Computed values

According to LDA, a (010)-oriented surface of Mo3V (space group Immm) (10.9 Å film) (remark: doubtful: it includes the strain energy of another functional's geometry) has a surface energy σ of 3.4 J m⁻².
According to PBEsol, a (101)-oriented surface of CaIr3Ti2 (space group P4/mmm) (8.7 Å film) has a surface energy σ of 2.3 J m⁻².
At the PBEsol level, a (100)-oriented surface of CdK2S4Sn (space group C2) (14.2 Å film) shows a surface energy σ of 0.2 J m⁻².
At the PBEsol level, a (110)-oriented surface of GeO4V (space group I41md) (4.4 Å film) shows a surface energy σ of 1.0 J m⁻².
At the PET-OMat-S (machine-learned potential) level, a (010)-oriented surface of PbSSeSn (space group Cm) (18.8 Å film) shows a surface energy σ of 0.3 J m⁻².
At the PBEsol level, a (100)-oriented surface of AlCuPt2 (space group I4/mmm) (6.0 Å film) shows a surface energy σ of 2.1 J m⁻².
According to r²SCAN, a (110)-oriented surface of SnTe4Zr (space group Imma) (11.2 Å film) has a surface energy σ of 0.2 J m⁻².
At the WC level, a (11-20)-oriented surface of Cu2Ni2Ru (space group R-3m) (5.1 Å film) (remark: doubtful: it includes the strain energy of another functional's geometry) shows a surface energy σ of 2.7 J m⁻².